DFT results

formula	space group	system	functional	remark	result
cubic SiSn	I2₁3	-	LDA	-	electronic DOS in a window of about ±0.2 eV centered on the Fermi energy 0.404 states/eV per atom
rhombohedral Ag₆Al	R3̄	(0001) face, t_film = 11.6 Å	PBEsol	-	electronic DOS in a window of about ±0.2 eV centered on the Fermi energy 0.340 states/eV per atom
tetragonal TaNb₂Mo₃	P4/mmm	(101) face, t_film = 9.1 Å	PBEsol	-	electronic DOS in a window of about ±0.2 eV centered on the Fermi energy 0.869 states/eV per atom
CrRu2	Pnma	(100) surface, 5.1 Å film	PBEsol	-	electronic DOS in a window of about ±0.2 eV centered on the Fermi energy 1.213 states/eV per atom
cubic RuFeRhGa	F4̄3m	-	LDA	-	electronic DOS in a window of about ±0.2 eV centered on the Fermi energy 0.689 states/eV per atom; ⟨v_F⟩ 2.902 10⁵ m/s; degree of spin polarisation around E_F 49.10 %; largest atomic spin magnetic moment 2.889 Bohr magnetons
NiSnBi	R-3m	(11-20) surface, 8.5 Å film	HSE06	doubtful	electronic DOS in a window of about ±0.2 eV centered on the Fermi energy 0.329 states/eV per atom
monoclinic Pt₅Ag₆	C2/m	(100) face, t_film = 9.1 Å	PBEsol	-	electronic DOS in a window of about ±0.2 eV centered on the Fermi energy 0.793 states/eV per atom
tetragonal IrPdGe	P4/nmm	(100) face, t_film = 5.8 Å	PBEsol	-	electronic DOS in a window of about ±0.2 eV centered on the Fermi energy 0.827 states/eV per atom